Compound & Case & Theory & Remark & Shortest hydrogen-bond length from H to its acceptor (accepted from O) [Å] & Height above the adsorbate-free surface's top heavy atom [Å] \\
\hline
hydroxylated MgO(111) substrate with 13.1 × 10¹⁴ bridging OH groups/cm² & Cl atom (no bond to the surface; accepting 3 H bonds from O) of reacted HCl (split into Cl (with no bond to the surface) and H (on O)), θ = 1.09 nm⁻² & r2SCAN+rVV10 & other products may be lower & 1.80 & 2.6 \\
am-HfO₂ with a surface OH concentration of 6.7 per nm² & Br atom (no bond to the surface; accepting 5 H bonds from O) of reacted HBr (split into Br (with no bond to the surface) and H (on O)), θ = 0.84 nm⁻² & r2SCAN+rVV10 & one small patch, and a learned potential made the glass; other products may be lower & 2.29 & 0.3 \\